Si replacing C near the SiO2/4H-SiC interfaces on both polar faces (model 3), in 4H-SiC, 3.0 Å from interface 2 on the C face (000-1) facing SiO2, bonded to 4 Si
functional: TASK
remark: one site in one model; one charge is only metastable; the same calculation in HSE06 missed its lab check
E(+2/+1) − EV in terms of the 4H-SiC valence band edge: -0.38 eV
E(0/-1) − EV in terms of the 4H-SiC valence band edge: 3.01 eV